DFT results

[PBEsol+D3(BJ)] In2SiGeO7 [Cm]: ΔH_mix relative to In₂Si₂O₇ (C2/m) and In₂Ge₂O₇ (C2/m) = -0.829 meV per atom